First-principles data

[DFT-r2SCAN] AlInAc2O6 (R-3): net magnetic moment μ = 0.0 μB/atom
[DFT-HSE06] ReZn4N5 (Cc): net magnetic moment μ = 0.0 μB/atom